First-principles data

At the r2SCAN+SOC level, NiPt2 (I4/mmm) shows a net magnetic moment of 0.55 μB per atom.
According to r2SCANh, AuCsMnTe<sub>2</sub> (Cmme) (keeping the CsAuHgTe<sub>2</sub> lattice) has a net magnetic moment of 1.00 μB per atom.